Simulation summary

With r2SCAN+rVV10, we obtain for Hg2SnI2 [Cmmm] a volume-specific absorption cross-section σ_abs/V of a small sphere in H₂O (400–700 nm) of 20 μm²/μm³ and a volume-specific absorption cross-section σ_abs/V of a small sphere in H₂O (700–1350 nm) of 2.4 μm²/μm³.